- monoclinic BaAs<sub>2</sub>P in C2/m, #12: r2SCAN+rVV10 RMS atomic displacement (Ba, a axis, 298 K) 0.110 Å, √⟨u_b²⟩ of Ba at 298 K 0.112 Å, r.m.s. amplitude of thermal vibration of Ba along the c-axis at T = 298 K 0.109 Å, RMS atomic displacement (As, a axis, 298 K) 0.111 Å, √⟨u_b²⟩ of As at 298 K 0.097 Å, r.m.s. amplitude of thermal vibration of As along the c-axis at T = 298 K 0.109 Å
- rhombohedral Cu<sub>3</sub>MgFe<sub>2</sub>O<sub>8</sub> in R-3m, #166: r2SCAN+U r.m.s. amplitude of thermal vibration of Cu along the c-axis at T = 298 K 0.066 Å, rms displacement of Cu perpendicular to c at 298 K 0.065 Å, r.m.s. amplitude of thermal vibration of Mg along the c-axis at T = 298 K 0.066 Å, rms displacement of Mg perpendicular to c at 298 K 0.075 Å, r.m.s. amplitude of thermal vibration of Fe along the c-axis at T = 298 K 0.067 Å, rms displacement of Fe perpendicular to c at 298 K 0.068 Å